First-principles data

The band of the O-H stretch of OH bonded to Si (one mode per cell) at the reacting site after the step H2O(g) → OH* + H* (at the two atoms of one dimer (bare Si and bare Si)) on (2×1) reconstruction of clean Si(001) (cell area 2.4 nm²) was studied in DFT (PBEsol) (remark: not checked against measurements; the product may have lower forms; rough, from few k-points), where its infrared intensity (per cell, summed over both in-plane directions) equals 96 km/mol.